Au$_3$FrS$_2$ [P$\bar{3}$m1] by LDA+SOC → reciprocal of the direction-averaged inverse hole effective mass 0.366 m_e
Cu$_2$SrGeS$_2$Se$_2$ [C2] by r2SCAN+rVV10 → reciprocal of the direction-averaged inverse hole effective mass 1.106 m_e
Al$_2$In$_5$Sb$_7$ [R3m] by r2SCAN → reciprocal of the direction-averaged inverse hole effective mass 0.078 m_e
calcium disulfide [C2/c] by HSE06 (remark: doubtful) → reciprocal of the direction-averaged inverse hole effective mass 1.042 m_e
GaAgCsFrF$_6$ [F$\bar{4}$3m] by EV93 (remark: doubtful) → reciprocal of the direction-averaged inverse hole effective mass 2.425 m_e
Cd$_2$Ge$_2$P$_3$As [C2] by LDA → reciprocal of the direction-averaged inverse hole effective mass 0.074 m_e
Ba$_2$Li$_2$PAs [P$\bar{6}$m2] by HLE16 → reciprocal of the direction-averaged inverse hole effective mass 0.492 m_e
Ga$_2$Li$_2$S$_3$Se [C2] by PBEsol → reciprocal of the direction-averaged inverse hole effective mass 0.550 m_e, polycrystalline shear modulus in the Voigt-Reuss-Hill approximation 20.47 GPa, aggregate Young's modulus Y (VRH) 53.26 GPa, Poisson's ratio (Hill) 0.301, longitudinal wave velocity of the polycrystalline aggregate 4.648 km/s